amorphous Ti35Al15N50 with one added Hf atom, relaxed from the largest voids, mean over sites / RPBE on r²SCAN geometries (remark: not checked against measurements; a learned potential made the glass; an estimate, as the glass settled further at some sites) / solution energy referenced to bulk Hf: -0.82 eV
amorphous W64B20N16 with one added Ge atom, relaxed from the largest voids, mean over sites / r2SCAN (remark: not checked against measurements; a learned potential made the glass; the glass settled further at some sites) / solution energy referenced to bulk Ge: 0.93 eV
an extra Rh atom in amorphous SiO2 of low density, charge -1, Fermi level at mid-gap, mean over cells' lowest sites / r²SCAN+rVV10 on r²SCAN geometries (remark: not checked against measurements; the glass is a bond-switching model) / solution energy referenced to bulk Rh: 5.36 eV / solution energy relative to a free Rh atom: -0.43 eV
NbSi2 (P6222), Re on Nb's site, rich limits set by the pure elements or spontaneous vacancies, ignoring other compounds / optB86b-vdW on r²SCAN geometries (remark: not checked against measurements) / Re impurity formation energy in the Nb-rich limit, referenced to bulk Re: 0.93 eV / Re impurity formation energy in the Si-rich limit, referenced to bulk Re: -0.67 eV
amorphous Si2N2O with one added W atom, charge +1, Fermi level at mid-gap, mean over cells' lowest sites / PBEsol on r²SCAN geometries (remark: not checked against measurements; a learned potential made the glass; the guest binds to a flaw of the glass in some cells; this method may prefer other sites) / solution energy referenced to bulk W: 4.11 eV / solution energy relative to a free W atom: -5.03 eV
cubic tantalum carbide (TaC) (Fm-3m), Ir replacing C (IrC), rich limits set by the pure elements or spontaneous vacancies, ignoring other compounds / optB86b-vdW on r²SCAN geometries (remark: not checked against measurements) / Ir impurity formation energy in the Ta-rich limit, referenced to bulk Ir: 4.30 eV / Ir impurity formation energy in the C-rich limit, referenced to bulk Ir: 4.90 eV
cubic Mo3Al (Pm-3n), W replacing Al (WAl), rich limits set by the pure elements or spontaneous vacancies, ignoring other compounds / r2SCAN (remark: not checked against measurements) / W impurity formation energy in the Mo-rich limit, referenced to bulk W: 0.86 eV / W impurity formation energy in the Al-rich limit, referenced to bulk W: 1.89 eV
cubic RuTi (Pm-3m), Ir replacing Ru (IrRu), rich limits set by the pure elements or spontaneous vacancies, ignoring other compounds / r2SCAN (remark: not checked against measurements) / Ir impurity formation energy in the Ru-rich limit, referenced to bulk Ir: -0.44 eV / Ir impurity formation energy in the Ti-rich limit, referenced to bulk Ir: -2.14 eV
hexagonal niobium diboride (NbB2) (P6/mmm), Ag interstitial (Ag_i) / RPBE on r²SCAN geometries (remark: not checked against measurements; it pushes an atom of B off its site) / solution energy of Ag relative to bulk Ag: 9.30 eV
cubic rhodium aluminide (RhAl) (Pm-3m), W replacing Rh (WRh) / RPBE on r²SCAN geometries (remark: not checked against measurements) / solution energy of W relative to bulk W and bulk Rh: 2.94 eV
a-TiSi2O6, one Ne atom, at one cell's lowest site, centred 2.75 Å from the nearest atom of the undisturbed glass, closest contact Ne to O 2.86 Å / r²SCAN+rVV10 (remark: not checked against measurements; a learned potential made the glass; bonds of the glass change; counted from a lower form of the glass) / E(host + dissolved gas) − E(host) − E(free gas): -0.15 eV / zero-point energy (ZPE) contribution to the energy of solution: 0.01 eV
tetragonal Ta4N5 (I4/m), bound O–vacancy pair, with the vacancy on the Ta site,, O next to 3 Ta and 1 N, host N displaced off the lattice sites, including the vacancy's formation, O taken from O2 gas, removed Ta referred to the pure element / RPBE on rescaled r²SCAN geometries (remark: not checked against measurements) / solution energy without ZPE correction: 2.22 eV / solution energy E_sol with r²SCAN ZPE: 2.25 eV
extra Mo atom in densified amorphous SiO2, charge +1, Fermi level at mid-gap, mean over cells' lowest sites / DD-PBE0 on r²SCAN geometries (remark: not checked against measurements; the glass is a bond-switching model) / solution energy relative to a free Mo atom: -1.64 eV
Ni3Si (Pm-3m), Bi on Ni's site, rich limits set by the pure elements or spontaneous vacancies, ignoring other compounds / optB86b-vdW on r²SCAN geometries (remark: not checked against measurements) / Bi impurity formation energy in the Ni-rich limit, referenced to bulk Bi: 3.92 eV / Bi impurity formation energy in the Si-rich limit, referenced to bulk Bi: 3.32 eV
hexagonal niobium nitride (NbN) (P-6m2), Sb replacing N (SbN) / PBEsol on r²SCAN geometries (remark: not checked against measurements) / defect formation energy of dissolved Sb, chemical potentials set by bulk Sb and N2: 10.09 eV
Ag_i in a-SiCN:H ([H] = 21 at.%), charge -1, Fermi level at mid-gap, mean over cells' lowest sites / r²SCAN+rVV10 on r²SCAN geometries (remark: not checked against measurements; the glass is a bond-switching model; the guest binds to a flaw of the glass in some cells; the glass settled further in some cells) / solution energy referenced to bulk Ag: 1.19 eV / solution energy relative to a free Ag atom: -1.98 eV
hexagonal molybdenum phosphide (MoP) (P-6m2), Ti replacing Mo (TiMo), rich limits set by the pure elements or spontaneous vacancies, ignoring other compounds / PBEsol on r²SCAN geometries (remark: not checked against measurements) / Ti impurity formation energy in the Mo-rich limit, referenced to bulk Ti: -0.92 eV / Ti impurity formation energy in the P-rich limit, referenced to bulk Ti: -2.44 eV
orthorhombic molybdenum mononitride (MoN) (Pnma), bound Cl–vacancy pair, with the vacancy on the Mo site,, Cl next to 5 Mo and 6 N, host N displaced off the lattice sites, including the vacancy's formation, Cl taken from HCl with release of H2, removed Mo referred to the pure element / RPBE on rescaled r²SCAN geometries (remark: not checked against measurements; the defect's cell may have distorted, which slightly raises its energy) / solution energy without ZPE correction: 5.68 eV / solution energy E_sol with r²SCAN ZPE: 5.69 eV
trigonal ditungsten carbide (W2C) (P-31m), In replacing C (InC), the lowest of the inequivalent sites, rich limits set by the pure elements or spontaneous vacancies, ignoring other compounds / PBEsol on r²SCAN geometries (remark: not checked against measurements) / In impurity formation energy in the W-rich limit, referenced to bulk In: 7.36 eV / In impurity formation energy in the C-rich limit, referenced to bulk In: 7.57 eV
an extra Ni atom in borophosphosilicate glass with three B and two P to 14 Si, charge +2, Fermi level at mid-gap, mean over cells' lowest sites / HSE06 on r²SCAN geometries (remark: not checked against measurements; the glass is a bond-switching model) / solution energy relative to a free Ni atom: -1.60 eV
hexagonal Ti2AlN (P6_3/mmc), Li replacing Ti (LiTi) / PBEsol on r²SCAN geometries (remark: not checked against measurements) / solution energy of Li relative to bulk Li and bulk Ti: 1.94 eV
Nb4N3 (I4/mmm), Zn on N's site, the lowest of the inequivalent sites / optB86b-vdW on r²SCAN geometries (remark: not checked against measurements) / defect formation energy of dissolved Zn, chemical potentials set by bulk Zn and N2: 6.41 eV
an extra Co atom in amorphous Y2O3, charge 0, mean over cells' lowest sites / PBEsol on r²SCAN geometries (remark: not checked against measurements; a learned potential made the glass; an electronic state is unsure; the glass settled further in some cells) / solution energy referenced to bulk Co: 1.97 eV / solution energy relative to a free Co atom: -3.85 eV
amorphous TiSi2O6 with one added Rh atom, charge +2, Fermi level at mid-gap, mean over cells' lowest sites / r²SCAN+rVV10 on r²SCAN geometries (remark: not checked against measurements; a learned potential made the glass) / solution energy referenced to bulk Rh: 2.29 eV / solution energy relative to a free Rh atom: -3.49 eV